crystal; theory; remark; result
La₀.₆Al₀.₄O₁.₅/1L-MoS₂ insulator-semiconductor interface; r2SCAN with hybrid band edges; "a learned potential made the glass; this method failed its lab check"; "electron barrier from the semiconductor into the insulator 3.421 eV; hole barrier from the semiconductor into the insulator 0.458 eV"
interface between Pb (111) and ilmenite-structured MgTiO₃ (101̄4); r2SCAN+rVV10 with HSE06 band edges; -; n-type Schottky barrier height 0.90 eV
TaAs₂ (201̄) [C2/m]/Sc₂O₂S (0001) [P6₃/mmc] interface; r2SCAN+rVV10 with HSE06 band edges; this method failed a lab check: a barrier's change between two metals on one substrate; "n-type Schottky barrier height 1.01 eV; p-type Schottky barrier height 2.23 eV"
TiGa3 on Si(001); r2SCAN with HSE06 band edges; this method failed its lab check; "n-type Schottky barrier height 0.19 eV; p-type Schottky barrier height 0.93 eV"
TiRu (100) [Pm3̄m]/RbBr (100) [Fm3̄m] interface; r2SCAN+rVV10 with HSE06 band edges; this method failed a lab check: a barrier's change between two metals on one substrate; "n-type Schottky barrier height 0.95 eV; p-type Schottky barrier height 4.41 eV"
Ta₂C/AlN (0001̄) contact; r2SCAN with HSE06 band edges; this method failed its lab check; "n-type Schottky barrier height 2.99 eV; p-type Schottky barrier height 2.62 eV"
Er₃Si₅/O-terminated diamond (111) contact; r2SCAN with HSE06 band edges; "this method failed its lab check; 4f levels left out"; "n-type Schottky barrier height 4.25 eV; p-type Schottky barrier height 1.05 eV"
1L-GeS/HfN (100); r2SCAN+rVV10 with HSE06 band edges; "the sheet didn't stay whole; this method failed a lab check: a barrier's change between two contacts, against spectra"; "n-type Schottky barrier height 0.607 eV; p-type Schottky barrier height 1.792 eV"
TiIr/Ge (111) contact; r2SCAN with HSE06 band edges; this method failed its lab check; "n-type Schottky barrier height 0.53 eV; p-type Schottky barrier height 0.12 eV"
HfGe/GaP (110) contact; r2SCAN with HSE06 band edges; this method failed its lab check; "n-type Schottky barrier height 0.98 eV; p-type Schottky barrier height 1.25 eV"
VH₂ (110) [Fm3̄m]/Sr₂ZnN₂ (001) [I4/mmm] interface; r2SCAN+rVV10 with HSE06 band edges; this method failed a lab check: a barrier's change between two metals on one substrate; "n-type Schottky barrier height 0.44 eV; p-type Schottky barrier height 1.19 eV"
Lu₀.₉Ga₀.₁O₁.₅/GaN insulator-semiconductor interface; r2SCAN with hybrid band edges; "a learned potential made the glass; this method failed a lab check: barrier for electrons"; electron barrier from the semiconductor into the insulator 0.964 eV